The substitutional Co-S pair (both on Cu sites) in copper (space group Fm-3m) (108-site supercell) was studied in PBEsol on rescaled r2SCAN geometries (remark: not checked against measurements; only an order of magnitude, with no vibrational entropy), where its log10 of the equilibrium association constant K = [XY]/([X][Y]) in dilute solution at 100 °C (pair and free-solute concentrations per host atom) equals 3.7 and its log10 of the equilibrium association constant K = [XY]/([X][Y]) in dilute solution at 400 °C (pair and free-solute concentrations per host atom) equals 2.6.